First-principles data

We ran PBEsol on tetragonal ordered In₀.₂Ga₀.₈As (I4̄m2) and found that its bulk modulus is 66 GPa.
When triclinic WNbZrSnS₈ (P1̄) is calculated with PBEsol, the bulk modulus is 36 GPa.
When tetragonal Hf₂V₂N₃ (I4/mmm) is calculated with PBEsol, the bulk modulus is 248 GPa.
When tetragonal ordered Cs₀.₂₅K₀.₂₅Rb₀.₅NaTe (I4mm) is calculated with PBEsol, the bulk modulus is 17 GPa.
When K3Sc3Te5Se (Cm) is calculated with PBEsol, the bulk modulus is 34 GPa.
When orthorhombic ZrIrCu (Cmcm) is calculated with SevenNet-0 (machine-learned potential), the bulk modulus is 149 GPa.
We ran PBEsol on hexagonal YIrAl (P6̄2m) and found that its bulk modulus is 130 GPa.
When LiHg2AlSe4 (I-4) is calculated with PET-MAD-S 1.6+D3(BJ) (machine-learned potential), the bulk modulus is 44 GPa.
When trigonal Nb₆CN₂ (P312) is calculated with HSE06, the bulk modulus is 281 GPa.
When rhombohedral CrPdFeNi₃ (R3m) is calculated with PBEsol (remark: not the ground state), the bulk modulus is 180 GPa.
When tetragonal SrAuIn₂Ge (I4mm) is calculated with HSE06, the bulk modulus is 58 GPa.
We ran PBEsol on Zr4Ag3AuZn4 (Imm2) and found that its bulk modulus is 123 GPa.